MgCu2-type CaAl2
functional: LAK
calculated E_gap: 0.00 eV

rocksalt silicon carbide
functional: r2SCAN+rVV10
remark: doubtful: it includes the strain energy of another functional's geometry
ΔE (vs. P3m1 phase): -65.59 meV/atom

CaCuO2 (P4/mmm)
functional: SevenNet-0 (machine-learned potential)
volume per atom: 12.0 Å³ per atom

HfTiC2 (R-3m), (0001) in-plane biaxial strain of -2.25%
functional: LAK
density of states within about 0.2 eV of the Fermi energy: 0.117 states/eV per atom